At the PET-OMAD-S (machine-learned potential) level, Bi₂CaMg₅N₂ [I4/mmm, No. 139] (remark: doubtful: the cell and its end members may not have kept one structure) shows an energy of mixing from Ca3NBi and Mg3NBi in the Pm-3m structure of 3.272 meV/atom.